First-principles data

crystal	case	functional	remark	harmonic normal-mode frequency [cm-1]
hydroxylated (101) face of α-cristobalite SiO<sub>2</sub> with 4.9 OH nm⁻² present as single silanols	band of the bend of OH bonded to Si (mixed with the Si-O stretch of OH bonded to Si; bend of CH bonded to two C and Hf; one mode per cell) at the reacting site after the step O-H* + HfCp2Me2 → O-Hf(C5H5)2Me* + CH4, simulation cell of 1.6 nm²	GGA-PBEsol	such values missed their lab check in r2SCAN+rVV10; the product may have lower forms	908